- LaLuO3 (Imma): DFT (PBEsol) volume per atom 15 Å^3/atom
- ZnTlAlO4 (R3m): MACE-MPA-0+D3(BJ) (machine-learned potential) volume per atom 12 Å^3/atom